First-principles data

Task: estimate the DD-r2SCANH with spin-orbit coupling result for Ag2SiO3 in P212121.
Answer: calculated energy band gap 2.8 eV

Task: estimate the DFT (PBEsol) result for Sc2ZnN in P63/mmc.
Answer: mean atomic volume 15 A^3/atom